Calculations on a vacancy–nitrogen defect pair (Vac(Si)–N(Si)) in diamond cubic Si (Fd-3m) (charge 0, spin 1/2, about Cs symmetry, nucleus: Si with 3 Si at 2.33 to 2.34 Å, with the most spin) with HSE06 (remark: the isotropic part lacks core polarization) yield a weakest principal silicon-29 hyperfine coupling of -236 MHz, a ²⁹Si A-tensor principal component of second-largest magnitude of -236 MHz and a ²⁹Si A-tensor eigenvalue of greatest magnitude of -407 MHz. Calculations on a vacancy–oxygen defect pair (Vac(C)–O(C)) in 4H-SiC (P63mc) (4H polytype, charge +1, spin 1/2, on the hexagonal site of C and the quasi-cubic site of C, about Cs symmetry, nucleus: Si with 4 C at 1.88 to 1.90 Å, 3.06 Å from the atom with the most spin, mean of 2 alike) with HSE06 (remark: the isotropic part lacks core polarization) yield a weakest principal silicon-29 hyperfine coupling of -17.6 MHz, a ²⁹Si A-tensor principal component of second-largest magnitude of -18.2 MHz and a ²⁹Si A-tensor eigenvalue of greatest magnitude of -25.3 MHz.